* tetragonal GaAlSb2 [P-4m2], Ta-on-Ga substitution, ordered alloy: hybrid DFT (HSE06) r_min(Ta–Sb), charge state q = +1 2.70 Å, distance of the Ta atom from the lattice site, charge +1 0.03 Å, r_min(Ta–Sb), charge state q = 0 2.72 Å, distance of the Ta atom from the lattice site, charge 0 0.02 Å